Computed values

| Formula | Case | Functional | Remark | Fermi level above the 4H-SiC VBM at which charge states 0 and -1 have equal formation energy [eV] | Fermi level above the 4H-SiC VBM at which charge states 0 and -2 have equal formation energy [eV] | Fermi level above the 4H-SiC VBM at which charge states -1 and -2 have equal formation energy [eV] |
|---|---|---|---|---|---|---|
| interstitial C near the interface of nitrided SiO2 on the polar faces of 4H-SiC | 2.2 Å into the amorphous SiO2 from interface 2, the C face, (000-1), of 4H-SiC against nitrided SiO2, bonded to 1 O + 1 Si at charge +2, bonded to 1 O + 2 Si at charge -2 | r²SCAN | one site in one model; one charge is only metastable; includes a wider rearrangement of the stack; its rebonding leaves an atom further out short of a bond; the defect moves or rebonds away from this site; not converged with the cell's size; the same calculation in HSE06 missed its lab check | 2.68 | 2.71 | 2.74 |